Calculated properties

| Formula | Symmetry | Theory | Volume [Å³ per atom] |
|---|---|---|---|
| Rh4Sr2B3 | C2 | r²SCAN | 16 |
| VPtB5P6O26 | P2 | r²SCAN | 12 |